BaPdSi3(100) surface (I4mm), 8.7 Å thin film by r2SCAN+SOC (remark: doubtful) => electronic density of states near the Fermi level (within about 0.2 eV) 0.367 states/eV per atom
Mn3Ni2(101) surface (P4/mmm), 10.8 Å thin film by r2SCAN+rVV10 => electronic density of states near the Fermi level (within about 0.2 eV) 0.470 states/eV per atom, degree of spin polarisation around E_F -31.04 %, maximum atom-resolved spin moment 4.234 μB
ScSnO2 (R-3m) by LDA => electronic density of states near the Fermi level (within about 0.2 eV) 0.107 states/eV per atom
Ba2Ag3Se2S2 (I4/mmm) by PBEsol => electronic density of states near the Fermi level (within about 0.2 eV) 0.226 states/eV per atom
MgAu2Ga(10-10) surface (P63/mmc), 3.8 Å thin film by r2SCAN+SOC (remark: doubtful) => electronic density of states near the Fermi level (within about 0.2 eV) 0.341 states/eV per atom
Ti3Ga (Pmmn) by LDA => electronic density of states near the Fermi level (within about 0.2 eV) 0.966 states/eV per atom
Nb2V2C3(110) surface (C2/m), 8.7 Å thin film by HSE06 => electronic density of states near the Fermi level (within about 0.2 eV) 0.357 states/eV per atom
MgZr2Pt(110) surface (P4mm), 11.7 Å thin film by HSE06 => electronic density of states near the Fermi level (within about 0.2 eV) 0.519 states/eV per atom
TaRuO4 (I41md), (110) surface, 9.6 Å film by PBEsol => electronic density of states near the Fermi level (within about 0.2 eV) 0.408 states/eV per atom, degree of spin polarisation around E_F -13.18 %, maximum atom-resolved spin moment 0.586 μB
Pt5Ni7(001) surface (C2/m), 16.4 Å thin film by PBEsol => electronic density of states near the Fermi level (within about 0.2 eV) 1.630 states/eV per atom, degree of spin polarisation around E_F -56.70 %, maximum atom-resolved spin moment 0.853 μB
GdPdTl(10-10) surface (P-62m), 6.7 Å thin film by HSE06 => electronic density of states near the Fermi level (within about 0.2 eV) 0.621 states/eV per atom, degree of spin polarisation around E_F 30.86 %, maximum atom-resolved spin moment 7.320 μB
Rh3Si(101) surface (I4/mcm), 4.3 Å thin film by HSEsol => electronic density of states near the Fermi level (within about 0.2 eV) 0.715 states/eV per atom
PtAuGa2, (110)-cut slab, thickness: approx. 9 Å, indexing: ordered cell, substitution: Zn for outermost Ga by PBEsol (remark: doubtful) => electronic density of states near the Fermi level (within about 0.2 eV) 0.266 states/eV per atom
V5Ru6Si(010) surface (Cmmm), 12.7 Å thin film by r2SCAN => electronic density of states near the Fermi level (within about 0.2 eV) 0.940 states/eV per atom
NaBa2RuO6, (110)-cut slab, ~12 Å thick by r2SCAN => electronic density of states near the Fermi level (within about 0.2 eV) 0.396 states/eV per atom, degree of spin polarisation around E_F 99.28 %, maximum atom-resolved spin moment 0.701 μB
Co2Pd2Ni5(100) surface (C2/m), 10.2 Å thin film by HSE06 => electronic density of states near the Fermi level (within about 0.2 eV) 0.238 states/eV per atom, degree of spin polarisation around E_F -14.05 %, maximum atom-resolved spin moment 2.506 μB
La4Sc(101) surface (I4/mmm), 3.6 Å thin film by LDA => electronic density of states near the Fermi level (within about 0.2 eV) 3.352 states/eV per atom
BaCu4As2 (R-3m) by HISS => electronic density of states near the Fermi level (within about 0.2 eV) 0.112 states/eV per atom
TiNb2C2 (C2/c), (110) surface, 4.4 Å film by HSE06 => electronic density of states near the Fermi level (within about 0.2 eV) 0.297 states/eV per atom
CaPd2GeSi (I4mm) by v2-sregTM => electronic density of states near the Fermi level (within about 0.2 eV) 0.524 states/eV per atom
Ag2Cu3In(010) surface (Cm), 4.6 Å thin film by HSE06 => electronic density of states near the Fermi level (within about 0.2 eV) 0.259 states/eV per atom
Hf4RuRh3 (I4/mmm), (100) surface, 4.5 Å film by PBEsol => electronic density of states near the Fermi level (within about 0.2 eV) 0.675 states/eV per atom
TaRhAl2 (P4/mmm), (110) surface, 16.5 Å film by PBEsol => electronic density of states near the Fermi level (within about 0.2 eV) 0.451 states/eV per atom
Ti2Ru(100) surface (I4/mmm), 4.6 Å thin film by vdW-DF-cx => electronic density of states near the Fermi level (within about 0.2 eV) 1.515 states/eV per atom
Fe5Al4Si(110) surface (P4/mmm), 4.0 Å thin film by HSE06 (remark: doubtful) => electronic density of states near the Fermi level (within about 0.2 eV) 0.177 states/eV per atom
W4Mo5(110) surface (I4/mmm), 6.7 Å thin film by vdW-DF-C09 => electronic density of states near the Fermi level (within about 0.2 eV) 0.899 states/eV per atom
MgYAuAg, (110) film, about 7 Å thick by HSEsol => electronic density of states near the Fermi level (within about 0.2 eV) 0.510 states/eV per atom
Sc3Ir2Ni(101) surface (P4/mmm), 9.0 Å thin film by vdW-DF-cx => electronic density of states near the Fermi level (within about 0.2 eV) 0.405 states/eV per atom
Ag8As (I4/mmm) by r2SCAN+SOC => electronic density of states near the Fermi level (within about 0.2 eV) 0.273 states/eV per atom
Cu3Sn, (001)-cut slab, around 10 angstroms thick, outermost tin swapped out for titanium by optB88-vdW => electronic density of states near the Fermi level (within about 0.2 eV) 0.721 states/eV per atom
YScIr (Pnma), (001) surface, 17.1 Å film by HSE06 => electronic density of states near the Fermi level (within about 0.2 eV) 0.645 states/eV per atom
Co7Ga3 (C2/m) by PBEsol => electronic density of states near the Fermi level (within about 0.2 eV) 0.993 states/eV per atom, degree of spin polarisation around E_F -47.22 %, Hill-averaged shear modulus G_H 66.36 GPa, VRH-averaged elastic modulus E 179.8 GPa, maximum atom-resolved spin moment 1.670 μB, Poisson's ratio (Hill) 0.355